Calculated properties

According to HSE06, a neutral Ga vacancy (next to 2 As and 2 Sb) in orthorhombic Ga2In2AsSb3 [#38] (supercell of 32 atoms) has a computed max. energy gap near EF of 0.422 eV and a computed highest occupied to lowest unoccupied eigenvalue gap of 0.000 eV.
At the r2SCAN level, orthorhombic Ir3CoTi2 [#31] shows a D(E) averaged from about 0.4 eV below to about 0.4 eV above EF of 0.702 states/eV per atom.
At the AM05 level, the (101) surface of Ru2CuAl3 [P4/mmm] (11.4 Å film) (remark: doubtful: it includes the strain energy of another functional's geometry) shows a γ_surf of 2.9 J/m².
According to r²SCAN+D3(BJ), the trigonal Al3InPAs3(11-20) surface [#156] (6.1 Å thin film) (remark: doubtful: it includes the strain energy of another functional's geometry) has a γ_surf of 0.9 J/m².
According to LDA, a neutral Al-on-P antisite (next to 4 Al) in GaAl5N4P2 [P3m1] (36-atom cell, from the pure elements) (remark: doubtful: it includes the strain energy of another functional's geometry) has a formation energy of 2.3 eV.
According to r2SCAN, rhombohedral W8ZnN9 [#160] (distant dopant pair) (remark: doubtful: the average over energy may be far from the value at the Fermi level itself, and can even change the other way) has a D(E) averaged from about 0.4 eV below to about 0.4 eV above EF of 0.419 states/eV per atom.
According to HSE06, Rb2SeBr4 [I4/mmm] has a computed max. energy gap near EF of 2.983 eV and a computed highest occupied to lowest unoccupied eigenvalue gap of 2.983 eV.
According to PBEsol, the (10-10) surface of Ti2NbAl3 [P-3m1] (7.8 Å film) has a γ_surf of 2.1 J/m².